First-principles data

Crystal; Space group; Method; Remark; E_f [eV atom⁻¹]
Cu4CoSnSiS7; P1; r2SCAN+rVV10; "not the ground state; doubtful: it includes the strain energy of another functional's geometry"; -0.56
monoclinic Zr4Se3Te5; Pm, monoclinic; rev-vdW-DF2; -; -1.07
tetragonal RuRh2Co; P4/mmm, tetragonal; PBEsol; -; 0.06
trigonal Ca2Cu4SiGe; P-3m1, trigonal; PET-OMAD-S (machine-learned potential); -; -0.32